Computed values

With r2SCAN+rVV10, we obtain for Zr-doped Al$_2$O$_3$ glass (21 cation % Zr) (remark: a learned potential made the glass) a mean Born charge of Al of 2.87 e, a mean Born charge of O of -2.02 e and a mean Born charge of Zr of 4.60 e.
With r2SCAN+rVV10, we obtain for silicon-nitrogen-oxygen-hydrogen glass (62 at.% Si, 7 at.% N, 7 at.% O and 24 at.% H, ρ = 2.322 g/cm³) (remark: a learned potential made the glass) a mean Born charge of H of -0.56 e, a mean Born charge of N of -3.04 e, a mean Born charge of O of -2.47 e and a mean Born charge of Si of 0.86 e.
Calculations on Zn-W-Mg-Ga-O glass (cation ratio Zn:W:Mg:Ga = 66:18:9:7) with r2SCAN+rVV10 (remark: a learned potential made the glass) yield a mean Born charge of Ga of 2.99 e, a mean Born charge of Mg of 2.17 e, a mean Born charge of O of -1.95 e, a mean Born charge of W of 5.06 e and a mean Born charge of Zn of 2.16 e.
Calculations on Al$_{20.5}$Si$_{13.8}$B$_{7.5}$O$_{35.5}$N$_{22.7}$ glass with r2SCAN+rVV10 (remark: a learned potential made the glass) yield a mean Born charge of Al of 2.80 e, a mean Born charge of B of 2.02 e, a mean Born charge of N of -2.18 e, a mean Born charge of O of -1.90 e and a mean Born charge of Si of 3.22 e.
With r2SCAN+rVV10, we obtain for Si-Y-K-Ca-O glass (cation ratio Si:Y:K:Ca = 52:29:13:6) (remark: a learned potential made the glass) a mean Born charge of Ca of 2.39 e, a mean Born charge of K of 1.21 e, a mean Born charge of O of -1.84 e, a mean Born charge of Si of 3.11 e and a mean Born charge of Y of 3.56 e.
Calculations on B$_{23.5}$Al$_{12.2}$Mg$_{5.7}$Si$_{2.2}$O$_{42.4}$N$_{14.1}$ glass with r2SCAN+rVV10 (remark: a learned potential made the glass) yield a mean Born charge of Al of 2.76 e, a mean Born charge of B of 2.07 e, a mean Born charge of Mg of 2.12 e, a mean Born charge of N of -1.99 e, a mean Born charge of O of -1.72 e and a mean Born charge of Si of 3.15 e.
Calculations on SiTe$_2$Se glass with r2SCAN+rVV10 (remark: a learned potential made the glass) yield a mean Born charge of Se of -1.42 e, a mean Born charge of Si of 2.16 e and a mean Born charge of Te of -0.39 e.
With r2SCAN+rVV10, we obtain for Si$_{29.6}$B$_{9.4}$O$_{36.6}$N$_{24.4}$ glass (remark: a learned potential made the glass) a mean Born charge of B of 2.12 e, a mean Born charge of N of -2.04 e, a mean Born charge of O of -1.73 e and a mean Born charge of Si of 3.19 e.
With r2SCAN+rVV10, we obtain for Si-Na-Zr-Ti-O glass (cation ratio Si:Na:Zr:Ti = 53:26:12:9) (remark: a learned potential made the glass) a mean Born charge of Na of 1.11 e, a mean Born charge of O of -1.79 e, a mean Born charge of Si of 3.25 e, a mean Born charge of Ti of 3.88 e and a mean Born charge of Zr of 4.45 e.
Calculations on Si$_{25.8}$Mg$_{9.7}$B$_{6.8}$O$_{30.6}$N$_{27.2}$ glass with r2SCAN+rVV10 (remark: a learned potential made the glass) yield a mean Born charge of B of 2.04 e, a mean Born charge of Mg of 2.09 e, a mean Born charge of N of -2.18 e, a mean Born charge of O of -1.84 e and a mean Born charge of Si of 3.16 e.
With r2SCAN+rVV10, we obtain for Zn-In-Al-O glass (cation ratio Zn:In:Al = 54:31:15) (remark: a learned potential made the glass) a mean Born charge of Al of 2.72 e, a mean Born charge of In of 3.17 e, a mean Born charge of O of -2.05 e and a mean Born charge of Zn of 2.09 e.
With r2SCAN+rVV10, we obtain for amorphous Sn45In35Zr14Ge6 oxide (remark: a learned potential made the glass) a mean Born charge of Ge of 3.68 e, a mean Born charge of In of 3.37 e, a mean Born charge of O of -2.17 e, a mean Born charge of Sn of 4.10 e and a mean Born charge of Zr of 5.03 e.
Calculations on amorphous Sb33Te35Se32 with r2SCAN+rVV10 (remark: a learned potential made the glass) yield a mean Born charge of Sb of 3.61 e, a mean Born charge of Se of -2.52 e and a mean Born charge of Te of -1.11 e.
With r2SCAN+rVV10, we obtain for indium-germanium-tellurium-sulfur glass (18 at.% In, 31 at.% Ge, 10 at.% Te and 41 at.% S) (remark: a learned potential made the glass) a mean Born charge of Ge of 2.25 e, a mean Born charge of In of 3.14 e, a mean Born charge of S of -2.53 e and a mean Born charge of Te of -2.03 e.
Calculations on germanium-tellurium-selenium glass (7 at.% Ge, 38 at.% Te and 55 at.% Se) with r2SCAN+rVV10 (remark: a learned potential made the glass) yield a mean Born charge of Ge of 2.53 e, a mean Born charge of Se of -0.78 e and a mean Born charge of Te of 0.66 e.
With r2SCAN+rVV10, we obtain for Si-P-Al-O glass (cation ratio Si:P:Al = 59:27:14) (remark: a learned potential made the glass) a mean Born charge of Al of 2.73 e, a mean Born charge of O of -1.57 e, a mean Born charge of P of 3.49 e and a mean Born charge of Si of 3.25 e.
Calculations on Si$_{22.9}$Y$_{14.6}$O$_{51.8}$N$_{10.6}$ glass with r2SCAN+rVV10 (remark: a learned potential made the glass) yield a mean Born charge of N of -2.31 e, a mean Born charge of O of -1.99 e, a mean Born charge of Si of 3.21 e and a mean Born charge of Y of 3.71 e.
With r2SCAN+rVV10, we obtain for Si$_{37}$Al$_{5.5}$O$_{7.5}$N$_{50}$ glass (remark: a learned potential made the glass) a mean Born charge of Al of 2.79 e, a mean Born charge of N of -2.42 e, a mean Born charge of O of -2.07 e and a mean Born charge of Si of 3.27 e.
With r2SCAN+rVV10, we obtain for B$_{20.3}$Si$_{19.5}$O$_{42.2}$N$_{18.1}$ glass (remark: a learned potential made the glass) a mean Born charge of B of 2.11 e, a mean Born charge of N of -1.95 e, a mean Born charge of O of -1.67 e and a mean Born charge of Si of 3.21 e.
Calculations on B$_{0.688}$N$_{0.312}$:H glass (7 at.% H, ρ = 3.092 g/cm³) with r2SCAN+rVV10 (remark: a learned potential made the glass; the glass is under strong stress) yield a mean Born charge of B of 0.99 e, a mean Born charge of H of 0.21 e and a mean Born charge of N of -2.25 e.
Calculations on silicon-selenium glass (23 at.% Si and 77 at.% Se) with r2SCAN+rVV10 (remark: a learned potential made the glass) yield a mean Born charge of Se of -0.67 e and a mean Born charge of Si of 2.24 e.
With r2SCAN+rVV10, we obtain for amorphous Si75Al25 oxynitride with 49% N (remark: a learned potential made the glass) a mean Born charge of Al of 2.74 e, a mean Born charge of N of -2.22 e, a mean Born charge of O of -1.89 e and a mean Born charge of Si of 3.20 e.
Calculations on Si-Y-O glass (cation ratio Si:Y = 63:37) with r2SCAN+rVV10 (remark: a learned potential made the glass) yield a mean Born charge of O of -1.87 e, a mean Born charge of Si of 3.25 e and a mean Born charge of Y of 3.62 e.
Calculations on Si-Ba-O glass (cation ratio Si:Ba = 72:28) with r2SCAN+rVV10 (remark: a learned potential made the glass) yield a mean Born charge of Ba of 2.61 e, a mean Born charge of O of -1.75 e and a mean Born charge of Si of 3.16 e.
With r2SCAN+rVV10, we obtain for ITZO glass (In:Zn:Sn = 39:36:25) (remark: a learned potential made the glass) a mean Born charge of In of 3.26 e, a mean Born charge of O of -2.11 e, a mean Born charge of Sn of 3.98 e and a mean Born charge of Zn of 2.17 e.
With r2SCAN+rVV10, we obtain for Ti-Nb-Zr-Si-O glass (cation ratio Ti:Nb:Zr:Si = 30:27:24:19) (remark: a learned potential made the glass) a mean Born charge of Nb of 5.99 e, a mean Born charge of O of -2.41 e, a mean Born charge of Si of 3.94 e, a mean Born charge of Ti of 4.89 e and a mean Born charge of Zr of 5.46 e.
With r2SCAN+rVV10, we obtain for amorphous Hf73Al27 oxynitride with 40% N (remark: a learned potential made the glass) a mean Born charge of Al of 2.95 e, a mean Born charge of Hf of 4.77 e, a mean Born charge of N of -3.06 e and a mean Born charge of O of -2.55 e.
With r2SCAN+rVV10, we obtain for Hf-Si-Y-O glass (cation ratio Hf:Si:Y = 65:22:13) (remark: a learned potential made the glass) a mean Born charge of Hf of 4.84 e, a mean Born charge of O of -2.28 e, a mean Born charge of Si of 3.45 e and a mean Born charge of Y of 3.86 e.
With r2SCAN+rVV10, we obtain for melt-quenched amorphous aluminum silicon oxynitride (Al0.7Si0.3O1.1N0.367) (remark: a learned potential made the glass) a mean Born charge of Al of 2.76 e, a mean Born charge of N of -2.18 e, a mean Born charge of O of -1.88 e and a mean Born charge of Si of 3.13 e.
Calculations on Si-Y-Al-O glass (cation ratio Si:Y:Al = 65:27:8) with r2SCAN+rVV10 (remark: a learned potential made the glass) yield a mean Born charge of Al of 2.72 e, a mean Born charge of O of -1.79 e, a mean Born charge of Si of 3.22 e and a mean Born charge of Y of 3.60 e.
Calculations on germanium-antimony-tellurium-selenium glass (20 at.% Ge, 15 at.% Sb, 37 at.% Te and 28 at.% Se) with r2SCAN+rVV10 (remark: a learned potential made the glass) yield a mean Born charge of Ge of 2.45 e, a mean Born charge of Sb of 3.11 e, a mean Born charge of Se of -1.89 e and a mean Born charge of Te of -1.20 e.
Calculations on amorphous Si36Ge28Se36 with r2SCAN+rVV10 (remark: a learned potential made the glass) yield a mean Born charge of Ge of 0.63 e, a mean Born charge of Se of -1.60 e and a mean Born charge of Si of 1.11 e.